DFT results

formula & symmetry & functional & remark & mixing energy relative to TiSi$_{3}$O$_{8}$ and TiSn$_{3}$O$_{8}$ in the P3m1 structure [meV/atom] \\
\hline
TiSnSi$_{2}$O$_{8}$ & No. 156 & rigid-ion Morse (force field) & doubtful: the cell and its end members may not have kept one structure & 0.283 \\
TiSn$_{2}$SiO$_{8}$ & No. 156 & optB88-vdW & doubtful: it includes the strain energy of another functional's geometry & 16.84 \\